Calculated properties

With PBE+D3(BJ), we obtain for ordered NbMoS$_{0.5}$Se$_{3.5}$ in P3m1 ((0001) plane strained biaxially by -0.5%) an average volume per atom of 19.9 Å³ per atom.
With rVV10, we obtain for WTaSe$_{4}$ in P$\bar{3}$m1 an average volume per atom of 22.2 Å³ per atom.
With PET-OMat-S (machine-learned potential), we obtain for La$_{2}$MnFeO$_{6}$ in R$\bar{3}$ (remark: not the ground state) an average volume per atom of 12.4 Å³ per atom.
With DFT-PBE, we obtain for Ru$_{2}$IrNi in P2/m an average volume per atom of 13.4 Å³ per atom.